First-principles data

1. scheelite-type europium(II) molybdate: r2SCAN+U+rVV10 shear modulus μ 39 GPa, E 100 GPa
2. InBa2O3I (space group P4/nmm, no. 129): r2SCAN heat of formation -2.4 eV atom⁻¹
3. CuGeAsTe (space group R3m, no. 160), N interstitial (N(i)): r2SCAN+rVV10 binding energy for single-N insertion -1.33 eV, relaxation volume of one N interstitial 7.7 Å3, change in total cell magnetisation on addition of one nitrogen atom 0.00 μ_B
4. intermetallic Ce2FeRu3(11-20) surface (space group R-3m, no. 166): r2SCAN+rVV10 surface energy per unit area 1.7 J/m²
5. NaCaRhH6 (space group F-43m): r2SCAN ρ_calc 3.11 g/cm³, E_compound − E_competing phases -54 meV atom⁻¹, cohesive energy of the solid 3.09 eV atom⁻¹
6. titanium sulfide Ti7S12 (space group P-1, no. 2): r2SCAN total magnetic moment per atom 0.0 μB per atom
7. intermetallic Ti2NbPd(102) surface (space group P4/mmm, no. 123): r2SCAN workfunction 4.2 eV
8. Ca5Pd2Sb (space group I4/mcm), (001) surface: r2SCAN (remark: on the Sb side of (001), S next to Ca, H to Sb) r²SCAN co-adsorption energy of adjacent H2S fragments -0.78 eV
9. intermetallic Sm2Rh3Zn(11-26) surface (space group R-3m, no. 166): r2SCAN workfunction 3.5 eV
10. yttrium copper telluride YCu2Te3 (space group C2/m, no. 12): PBEsol shear modulus μ 13 GPa, E 34 GPa
11. ZnSrOSe (space group P63mc, no. 186): HSE06 volume per atom 21 Å³ per atom
12. rhodium gallium germanide RhGaGe (space group P21/m, no. 11), (001) facet: r2SCAN workfunction 4.1 eV
13. CaHf2P3 (space group P-3m1): r2SCAN ρ_calc 6.86 g/cm³, E_compound − E_competing phases -1 meV atom⁻¹, cohesive energy of the solid 5.61 eV atom⁻¹, total DOS at the Fermi energy 0.23 per eV per atom
14. lanthanum magnesium germanide LaMg6Ge2 (space group C2/m, no. 12): r2SCAN heat of formation -0.3 eV atom⁻¹
15. magnesium hafnium nitride MgHf3N4 (space group Pm-3m, no. 221): PBEsol heat of formation -1.8 eV atom⁻¹
16. intermetallic Au3Pb2(001) surface (space group Fdd2, no. 43): r2SCAN+rVV10 surface energy per unit area 0.8 J/m²